First-principles data

We ran r2SCAN meta-GGA on the 13 non-hydroxyl O atoms (those within 4 Å of the defect) at interstitial H (charge +1; as a hydroxyl; nearest metals Ga at 2.5 Å, Ga at 2.6 Å, Ga at 2.6 Å, Ga at 3.1 Å and Ga at 3.2 Å) in amorphous In-Ga-Zn oxide (In:Ga:Zn = 1:4:1) (remark: not checked against measurements; a learned potential made the glass; without the cell's charged background, about 0.2 eV higher per unit of positive charge) and found that its mean O 1s ΔBE (initial state, same atoms, defective minus defect-free) is 0.11 eV.
When the 10 O atoms (those within 4 Å of the defect) at an O vacancy (charge +2; the missing O was bonded to 3 In; nearest metals In at 2.3 Å, In at 2.3 Å, In at 2.4 Å, Zn at 3.1 Å and In at 3.6 Å) in indium zinc oxide (amorphous, 2 In per 1 Zn) is calculated with r2SCAN meta-GGA (remark: not checked against measurements; a learned potential made the glass; without the cell's charged background, about 0.2 eV higher per unit of positive charge), the mean O 1s ΔBE (initial state, same atoms, defective minus defect-free) is 0.31 eV.
We ran r2SCAN meta-GGA on the 12 non-hydroxyl O atoms (those within 4 Å of the defect) at interstitial H (charge +1; as a hydroxyl; nearest metals Zn at 2.4 Å, Ga at 2.5 Å, Zn at 2.6 Å, Ga at 2.6 Å and Zn at 2.8 Å) in gallium zinc oxide (amorphous, 1 Ga per 5 Zn) (remark: not checked against measurements; a learned potential made the glass; without the cell's charged background, about 0.2 eV higher per unit of positive charge) and found that its mean O 1s ΔBE (initial state, same atoms, defective minus defect-free) is 0.14 eV.
We ran r2SCAN meta-GGA on the 13 O atoms (those within 4 Å of the defect) at an O vacancy (charge 0; the missing O was bonded to 1 In, 1 Ga and 2 Zn; nearest metals Ga at 1.4 Å, Zn at 1.6 Å, Zn at 1.7 Å, In at 2.7 Å and Zn at 3.3 Å) in non-crystalline In–Ga–Zn oxide with [In]:[Ga]:[Zn] = 5:1:6 (remark: not checked against measurements; a learned potential made the glass) and found that its mean O 1s ΔBE (initial state, same atoms, defective minus defect-free) is 0.01 eV.
We ran r2SCAN meta-GGA on the 12 O atoms (those within 4 Å of the defect) at an O vacancy (charge 0; the missing O was bonded to 3 Ga; nearest metals Ga at 1.4 Å, Ga at 1.7 Å, Ga at 2.5 Å, Ga at 3.3 Å and Ga at 3.4 Å) in amorphous Ga₂O₃ (remark: not checked against measurements; a learned potential made the glass) and found that its mean O 1s ΔBE (initial state, same atoms, defective minus defect-free) is -0.05 eV.
When the 11 O atoms (those within 4 Å of the defect) at an O vacancy (charge 0; the missing O was bonded to 1 Ga and 3 Zn; nearest metals Ga at 1.4 Å, Zn at 1.6 Å, Zn at 2.2 Å, Zn at 2.3 Å and Zn at 3.2 Å) in gallium zinc oxide (amorphous, 1 Ga per 2 Zn) is calculated with r2SCAN meta-GGA (remark: not checked against measurements; a learned potential made the glass), the mean O 1s ΔBE (initial state, same atoms, defective minus defect-free) is 0.04 eV.
When the 13 non-hydroxyl O atoms (those within 4 Å of the defect) at interstitial H (charge +1; as a hydroxyl; nearest metals Ga at 2.3 Å, In at 2.6 Å, In at 2.8 Å, Ga at 3.1 Å and In at 3.2 Å) in non-crystalline In–Ga–Zn oxide with [In]:[Ga]:[Zn] = 2:1:1 is calculated with r2SCAN meta-GGA (remark: not checked against measurements; a learned potential made the glass; includes a lasting rearrangement of the glass; without the cell's charged background, about 0.2 eV higher per unit of positive charge), the mean O 1s ΔBE (initial state, same atoms, defective minus defect-free) is 0.04 eV.
When the 11 O atoms (those within 4 Å of the defect) at an O vacancy (charge +2; the missing O was bonded to 2 Ga and 1 Zn; nearest metals Zn at 2.1 Å, Ga at 2.1 Å, Ga at 2.5 Å, Ga at 3.1 Å and Ga at 3.7 Å) in gallium zinc oxide (amorphous, 1 Ga per 1 Zn) is calculated with r2SCAN meta-GGA (remark: not checked against measurements; a learned potential made the glass; includes a lasting rearrangement of the glass; without the cell's charged background, about 0.2 eV higher per unit of positive charge), the mean O 1s ΔBE (initial state, same atoms, defective minus defect-free) is 0.05 eV.